Computed values

| formula | symmetry | system | functional | remark | result |
|---|---|---|---|---|---|
| bare Mo(110) surface | - | Mo(CO)6 adsorbed on a full inhibitor layer of methanesulfonic acid (bound by MeSO3H → CH3SO3* + ½ H2; 5.9 per nm²), surface cell area 1.54 nm² | r2SCAN+rVV10 | not checked against measurements | molecular adsorption energy (negative if bound) -0.49 eV |
| SiH(NMe2)3 adsorbed on TiN(111), with a full layer of NH in the places of the next N | - | molecularly adsorbed at 1.08 per nm² | r2SCAN+rVV10 | not checked against measurements; an idealized termination | adsorption energy (negative if bound) -0.69 eV |
| ZrO2 in the tetragonal P42/nmc structure with Gd replacing 3.12% of the cations and F replacing 1.56% of the anions | - | stress-free, Zr31GdO63F SQS supercell, one configuration | r2SCAN+rVV10 | not checked against measurements | Hill bulk modulus 190 GPa; Hill shear modulus 75 GPa |
| InGaZnO4 (amorphous, low density, 5.53 g/cm³) | - | In atom (bonded to 6 O at 2.14 to 2.29 Å), quenched structure 6, no defects | DFT-r2SCAN | such values missed their lab check, which had only other elements; a learned potential made the glass | quadrupole coupling C_Q of ¹¹⁵In 168 MHz; field-gradient asymmetry η 0.37 |
| wet-etch step in which HCl in water breaks the Si-O bond of the SiO2 cluster model Si(OSiH3)F2-OSiH3 | - | associative reaction path, 1 M etchant as a preformed complex, 3 added explicit waters | r2SCAN-D4/SMD//B3LYP-D4 | this method missed its lab check | Gibbs energy barrier at 25 °C (largest rise from the reactants or any minimum reached first) 99.6 kJ/mol; log10 of the Eyring rate per bond in s⁻¹ (25 °C, 1 mol/L of preassociated etchant) -4.7 |
| the gas-phase abstraction HfF4 + H → HfF3 + HF | - | - | ωB97X-D3(BJ) | - | reaction entropy at 298 K and 1 bar 51.0 J/(mol K); zero-point contribution to the reaction enthalpy 17.3 kJ/mol |
| gaseous Mo(OtBu)6 | - | - | PBE0-D3(BJ) | - | dipole moment 0.40 D; HOMO energy -6.86 eV; calculated HOMO-LUMO gap 4.69 eV; zero-point energy 1985.4 kJ/mol; standard entropy at 298 K 983 J/(mol K); harmonic wavenumber of the strongest infrared band 983 cm-1 |
| polar Pca2₁ phase of Hf0.5Zr0.5O2 with 3.12 cat.% Ca and compensating vacancies on 1.56% of O sites | - | (001) film, in-plane biaxial strain +2%, a single quasi-random Zr16Hf15CaO63 configuration | r2SCAN+rVV10 | - | density 7.769 g/cm³; effective polar phonon frequency 282 cm-1 |
| the reaction Ru(CH3CH(CH2)CH3)Cl(CO)3* → RuCl(CO)3* + CH3CH(CH2)CH3* on Al-terminated RuAl(100) | - | - | harmonic transition-state theory on rev-vdW-DF2 | this method missed its lab check on barriers | log10 of the forward rate constant in s⁻¹ (200 °C) 8.6; log10 of the forward rate constant in s⁻¹ (300 °C) 9.5; log10 of the forward rate constant in s⁻¹ (400 °C) 10.1; log10 of the backward rate constant in s⁻¹ (300 °C, per site at unit coverages) 1.7 |
| Co | P63/mmc, hexagonal | unsupported Ø 0.56 nm nanowire with [10-10] axial orientation, made, 10 atoms/cell | RPBE on rescaled PBEsol geometries | this method missed its lab check on elements' work functions | work function 4.06 eV |
| gaseous ClF⁺ | - | doublet, cation of: chlorine monofluoride | ωB97X-D3(BJ) | - | zero-point energy 0.062 eV; harmonic wavenumber 996 cm-1 |
| amorphous In-Ga-Zn-O (In:Ga:Zn = 1:2:1) | - | Zn atom (bonded to 5 O at 1.96 to 2.27 Å), quenched structure 3, no defects | r2SCAN with semicore states | such values missed their lab check; a learned potential made the glass; the sign means little, as η is near 1 | quadrupole coupling C_Q of ⁶⁷Zn 16.4 MHz |
| pristine NiSi(010) in the Pnma setting with b as the smallest lattice parameter | - | surface Ni atom (bonded to 4 Si, and to Cl of the adsorbate; 0.2 Å above the adsorbate-free surface's top heavy atom; one of 2 alike) beside intact adsorbed SiCl4, adsorption density 0.89 nm⁻² | PBEsol ΔSCF on r2SCAN+rVV10 geometries | its lab check passed, but had no case like this; the thin slab distorts; the surface is metastable, as it has a lower form; its calibration, in a metal, may not carry over; at best metastable, as a reacted form is lower | core-level Ni 2p3/2 binding energy (from the Fermi level, calibrated to one measured line) 852.84 eV |
| CaI2 → CaI + I (gas phase) | - | - | B2GP-PLYP-D3(BJ)//ωB97X-D3(BJ) | not checked against measurements | bond dissociation energy at 0 K 3.55 eV |
| the reaction Si(CH3)(OCH(CH2N(CH3)2)(CH3))* → dmap* + SiCH3* on Cu(111) | - | dmap: 1-dimethylamino-2-propoxide | harmonic transition-state theory on r2SCAN+rVV10//rev-vdW-DF2 | the same calculation in rev-vdW-DF2 missed its lab check on barriers | log10 of the forward rate constant in s⁻¹ (200 °C) 0.1; log10 of the forward rate constant in s⁻¹ (300 °C) 2.3; log10 of the forward rate constant in s⁻¹ (400 °C) 3.9; log10 of the backward rate constant in s⁻¹ (300 °C, per site at unit coverages) 6.0 |
| the reaction C2H5* → CH3CH* + H* on Si-terminated Mo3Si(110) | - | - | RPBE//rev-vdW-DF2 | not checked against measurements | reaction energy (each species adsorbed separately) 0.85 eV |
| monoclinic HfO2(-111) hydroxylated to 2.3 bridged and 2.3 terminal OH groups/nm² | - | N atom (bonded to H and 2 Si, and to Hf of the surface; donating an H bond to O) of intact adsorbed SiMe3(NHSiMe3), adsorption density 0.76 nm⁻² | HSE06 ΔSCF on r2SCAN+rVV10 geometries | not checked against measurements | core-level N 1s binding-energy shift (relative to N bonded to H and 2 Si in gaseous SiMe3(NHSiMe3)) 0.15 eV |
| HfI4 on a Si(100)-(2×1) slab whose dimers each hold one OH and one H, with all OH on the same side of the row | - | molecularly adsorbed at 0.85 per nm² | RPBE-D3//r2SCAN+rVV10 | not checked against measurements | adsorption energy (negative if bound) -0.87 eV |
| isolated neutral Ag–Pb diatomic system | - | lowest state found, referenced to the free atoms | scalar-relativistic PBE0 | not checked against measurements | interaction energy (0.9 Å apart) 514.1 eV; interaction energy (1 Å apart) 327.4 eV; interaction energy (1.1 Å apart) 213.2 eV |
| amorphous Si3N4 with 4.3 NH2 and 4.3 NH per nm² | - | reaction N-H* + HfCp(NMe2)3 → N-Hf(C5H5)(NMe2)2* + HNMe2 (HfCp(NMe2)3 = (cyclopentadienyl)tris(dimethylamido)hafnium) at a full inhibitor layer of CF3COOH (bound by CF3COOH + NH2* → C2O2F3* + NH3; 3.4 per nm²), less one molecule per cell,, 1.16 nm² cell | ωB97M-V//r2SCAN+rVV10 | not checked against measurements; its edge-sharing tetrahedra may be unusually reactive; one patch of a glass that a learned potential made; the slab has a lower form | reaction energy (from the separated reactants to the adsorbed products) 0.20 eV; reaction energy (from the separated reactants to the separated products) -0.18 eV |
| Sn-doped m-Hf0.5Zr0.5O2 (P21/c), 6.25 cat% Sn | - | stress-free, Hf15Zr15Sn2O64 SQS supercell, one configuration | r2SCAN+rVV10 | not checked against measurements | Hill bulk modulus 177 GPa; Hill shear modulus 94 GPa |
| 3C-SiC (F-43m) with N on 3.12% of the Si sites (1.5×10²¹ cm⁻³) | - | periodic array of neutral dopants, at the undoped r2SCAN lattice, site symmetry 3m, no spin-orbit coupling | LAK on r2SCAN geometries | not checked against measurements; the valence band edge is ill-defined | calculated mean energy of the majority-spin impurity band in the gap (above the valence band edge) 1.12 eV; calculated bottom of the majority-spin impurity band in the gap (above the valence band edge) 0.88 eV; calculated top of the majority-spin impurity band in the gap (above the valence band edge) 1.25 eV; filling of the majority-spin impurity band in the gap 100 %; share on N of the majority-spin impurity band in the gap 36 %; share on N's neighbors of the majority-spin impurity band in the gap 33 % |
| gas-phase dissociative ionization e⁻ + GaH(NEtMe) → GaH + NEtMe⁺ (rearranged) + 2 e⁻ | - | - | ωB97M-V//ωB97X-D3(BJ) | not checked against measurements | thermochemical threshold energy at 0 K 6.70 eV |
| cubic Y2O3 | - | oxygen divacancy, most stable geometry for each charge state | DFT-r2SCAN | the supercell may bias an open shell's anisotropy; not checked against measurements | lowest principal value of the elastic dipole (positive if it expands the crystal) (charge +1, Fermi level at the valence band top) -0.7 eV; middle principal value of the elastic dipole (positive if it expands the crystal) (charge +1, Fermi level at the valence band top) 2.6 eV; highest principal value of the elastic dipole (positive if it expands the crystal) (charge +1, Fermi level at the valence band top) 3.0 eV |
| wurtzite-type AlN with gallium substituted on 16.7% and yttrium on 16.7% of the cation sites | - | stress-free, Al32Ga8Y8N48 SQS supercell, one configuration | r2SCAN+rVV10 | - | volume per cation site 23.17 Å³; c/a ratio 1.580; mean internal parameter u 0.3856 |
| polar orthorhombic ZrO2 (space group Pca2_1) with compensating V_O on 1.56% of O sites and Y on 6.25% of cation sites, the dopants filling adjacent cation planes normal to the b axis in turn | - | mechanically free Zr30Y2O63 cell, single-domain switching, spacer layers turning polar and polar layers nonpolar | DFT-r2SCAN | not checked against measurements | switching barrier 27.9 meV per formula unit; energy of the reversed state relative to the start, with the dopants left in place 9.3 meV per formula unit; spontaneous polarization (half the charge switched along c) 46.0 μC/cm² |
| 2,2,6,6-tetramethyl-3,5-heptanedione (enol) adsorbed on amorphous SiO2 with 4.1 OH per nm² | - | molecularly adsorbed at 0.34 per nm² | ωB97M-V//r2SCAN+rVV10 | the same calculation in r2SCAN+rVV10 missed its lab check; one small patch, and a learned potential made the glass; the surface is metastable, as it has a lower form | adsorption energy (negative if bound) -1.33 eV |
| an adlayer of BH on Rh(211) | - | 1.07 nm² cell | r2SCAN+rVV10//rev-vdW-DF2 | the slab's lower magnetic state isn't used | mean formation energy per adsorbate (0.9 per nm², against BH3(g) and H2(g)) -2.70 eV; mean formation energy per adsorbate (3.7 per nm², against BH3(g) and H2(g)) -2.50 eV; mean formation energy per adsorbate (5.6 per nm², against BH3(g) and H2(g)) -2.41 eV; mean formation energy per adsorbate (11.2 per nm², against BH3(g) and H2(g)) -2.15 eV; mean formation energy per adsorbate (16.9 per nm², against BH3(g) and H2(g)) -1.96 eV; mean formation energy per adsorbate (18.7 per nm², against BH3(g) and H2(g)) -1.89 eV |
| the gas-phase dissociative electron attachment e⁻ + InH2(OMe) → InH2⁻ + OCH3 | - | - | r2SCAN-D4//ωB97X-D3(BJ) | not checked against measurements | thermochemical threshold energy at 0 K 1.81 eV |
| isolated neutral F–Mo diatomic system | - | lowest state found, referenced to the free atoms | scalar-relativistic PBE0 | not checked against measurements | interaction energy (0.2 Å apart) 7218.5 eV; interaction energy (0.25 Å apart) 4511.0 eV; interaction energy (0.3 Å apart) 2940.6 eV; interaction energy (0.35 Å apart) 1998.3 eV; interaction energy (0.4 Å apart) 1412.1 eV; interaction energy (0.45 Å apart) 1030.5 eV |
| substitutional C_O in the a-Al2O3-based stack between W(110) electrodes, O excess 6.2 nm⁻² | - | N = 8.8×10¹³ cm⁻², 1.2 Å from the electrode's outermost plane at interface 1, site with 1 Al and 3 W bonds | DFT-r2SCAN | one site in one model; only its sign was checked against measurements | shift of the electron barrier (positive if the effective work function rises) 0.21 eV |
| gas-phase reaction Mg(nPr)2 → MgH(nPr) + propene | - | - | ωB97M-V//PBE0-D3(BJ) | not checked against measurements | activation enthalpy at 298 K (one step) 129.4 kJ/mol; Gibbs energy of activation at 298 K and 1 bar (one step) 131 kJ/mol; Gibbs energy of activation at 500 K and 1 bar (one step) 131 kJ/mol; Gibbs energy of activation at 700 K and 1 bar (one step) 131 kJ/mol |